According to r²SCAN+rVV10, L12 AgAu$_3$ has an unscreened plasma frequency along a of 8.48 eV, a plasma frequency ω$_p$ along b of 8.48 eV, a c-axis plasma energy ħω_p of 8.48 eV and a highest Drude plasma frequency along any direction of 8.48 eV.